Calculated properties

With harmonic transition-state theory on r2SCAN+rVV10//rev-vdW-DF2, we obtain for the reaction MoCp(CO)(NO)* → MoCp(CO)* + NO* on Mo(321) (remark: the same calculation in rev-vdW-DF2 missed its lab check on barriers; the barrier may be far too high, as the path may not begin at the reactant's lowest pose) a log10 kf(200 °C) in s⁻¹ of 5.4, a log10 kf(300 °C) in s⁻¹ of 6.8, a log10 kf(400 °C) in s⁻¹ of 7.7 and a lg(k_rev/s⁻¹) at 300 °C, site-normalised, unit coverages of 3.3.
With harmonic transition-state theory on rev-vdW-DF2, we obtain for the formation of adsorbed 1,5-cyclooctadiene and H* from cyclo[CH2CH2CH2CHCH2CH2CHCH]* on Rh(211) (cod: 1,5-cyclooctadiene) (remark: this method missed its lab check on barriers) a log10 kf(200 °C) in s⁻¹ of 11.1, a log10 kf(300 °C) in s⁻¹ of 11.6, a log10 kf(400 °C) in s⁻¹ of 11.9 and a lg(k_rev/s⁻¹) at 300 °C, site-normalised, unit coverages of 6.3.
With harmonic transition-state theory on rev-vdW-DF2, we obtain for the reaction Mo(CH3C(CH2)(CH3)N)* → Mo* + CH3C(CH2)(CH3)N* on Si-terminated Mo5Si3(110) (remark: this method missed its lab check on barriers) a log10 kf(200 °C) in s⁻¹ of 2.1, a log10 kf(300 °C) in s⁻¹ of 3.8, a log10 kf(400 °C) in s⁻¹ of 5.1 and a lg(k_rev/s⁻¹) at 300 °C, site-normalised, unit coverages of 8.4.
Calculations on the dissociation of adsorbed CHCHCCHCH into adsorbed CHCHCCHC and adsorbed H on the Si-terminated (021) surface of C49-TiSi2 (indexed with a < c < b) with harmonic transition-state theory on r2SCAN+rVV10//rev-vdW-DF2 (remark: the same calculation in rev-vdW-DF2 missed its lab check on barriers) yield a log10 kf(200 °C) in s⁻¹ of 6.5, a log10 kf(300 °C) in s⁻¹ of 7.7, a log10 kf(400 °C) in s⁻¹ of 8.5 and a lg(k_rev/s⁻¹) at 300 °C, site-normalised, unit coverages of 9.0.
Calculations on the reaction SiCl2F* → SiClF* + Cl* on Ni/Si-terminated NiSi(111) with harmonic transition-state theory on r2SCAN+rVV10//rev-vdW-DF2 (remark: the same calculation in rev-vdW-DF2 missed its lab check on barriers) yield a log10 kf(200 °C) in s⁻¹ of 10.4, a log10 kf(300 °C) in s⁻¹ of 10.8, a log10 kf(400 °C) in s⁻¹ of 11.1 and a lg(k_rev/s⁻¹) at 300 °C, site-normalised, unit coverages of 5.3.
With harmonic transition-state theory on optB88-vdW//rev-vdW-DF2, we obtain for the reaction Ir(MeCp)(cod)* → Ir(cod)* + (MeCp)* on Ir(211) (cod: 1,5-cyclooctadiene) (remark: the same calculation in rev-vdW-DF2 missed its lab check on barriers) a log10 kf(200 °C) in s⁻¹ of 9.3, a log10 kf(300 °C) in s⁻¹ of 9.9, a log10 kf(400 °C) in s⁻¹ of 10.4, a lg(k_rev/s⁻¹) at 300 °C, site-normalised, unit coverages of -4.8 and a log10 of the fraction of gas-phase collisions with the surface that lead to reaction at 300 °C of 0.0.
With harmonic transition-state theory on r2SCAN+rVV10//rev-vdW-DF2, we obtain for the reaction Ti(NH)Br2* → TiBr2* + NH* on N/Ti-terminated TiN(100) (remark: the same calculation in rev-vdW-DF2 missed its lab check on barriers; the saddle has no imaginary mode on a rigid slab; the barrier may be too low, as DFT didn't follow the whole path) a log10 kf(200 °C) in s⁻¹ of -15.5, a log10 kf(300 °C) in s⁻¹ of -10.6, a log10 kf(400 °C) in s⁻¹ of -7.1 and a lg(k_rev/s⁻¹) at 300 °C, site-normalised, unit coverages of 6.2.
Calculations on the F-transfer step from adsorbed SiF(CH3)2 to the Ru(0001) surface, SiF(CH3)2* → Si(CH3)2* + F* with harmonic transition-state theory on RPBE//rev-vdW-DF2 yield a log10 kf(200 °C) in s⁻¹ of 3.2, a log10 kf(300 °C) in s⁻¹ of 4.9, a log10 kf(400 °C) in s⁻¹ of 6.1 and a lg(k_rev/s⁻¹) at 300 °C, site-normalised, unit coverages of 9.9.
Calculations on the reaction MoBr* + H* → Mo* + HBr* on Si-terminated Mo3Si(110) with harmonic transition-state theory on optB88-vdW//rev-vdW-DF2 (remark: the same calculation in rev-vdW-DF2 missed its lab check on barriers; only an estimate, as no saddle converged) yield a log10(kf/s⁻¹) at 200 °C, per site at unit coverages of -5.5, a log10(kf/s⁻¹) at 300 °C, per site at unit coverages of -2.0, a log10(kf/s⁻¹) at 400 °C, per site at unit coverages of 0.5 and a lg(k_rev/s⁻¹) at 300 °C, site-normalised, unit coverages of 13.1.
With harmonic transition-state theory on r2SCAN+rVV10//rev-vdW-DF2, we obtain for the surface reaction CNH* → CN* + H* on the Si-terminated IrSi(011) surface (axes b < a < c) (remark: the same calculation in rev-vdW-DF2 missed its lab check on barriers) a log10 kf(200 °C) in s⁻¹ of 1.1, a log10 kf(300 °C) in s⁻¹ of 3.2, a log10 kf(400 °C) in s⁻¹ of 4.7 and a lg(k_rev/s⁻¹) at 300 °C, site-normalised, unit coverages of 3.7.
Calculations on the reaction CH3C(CH)CH3* → CH3C(C)CH3* + H* on Al-terminated Al3Ti(110) with harmonic transition-state theory on RPBE//rev-vdW-DF2 yield a log10 kf(200 °C) in s⁻¹ of 8.4, a log10 kf(300 °C) in s⁻¹ of 9.2, a log10 kf(400 °C) in s⁻¹ of 9.8 and a lg(k_rev/s⁻¹) at 300 °C, site-normalised, unit coverages of 11.9.
Calculations on the elementary step RhCl2* → RhCl* + Cl* at the Al/Rh-terminated (110) surface of RhAl with harmonic transition-state theory on r2SCAN+rVV10//rev-vdW-DF2 (remark: the same calculation in rev-vdW-DF2 missed its lab check on barriers) yield a log10 kf(200 °C) in s⁻¹ of 9.3, a log10 kf(300 °C) in s⁻¹ of 10.0, a log10 kf(400 °C) in s⁻¹ of 10.4 and a lg(k_rev/s⁻¹) at 300 °C, site-normalised, unit coverages of 11.1.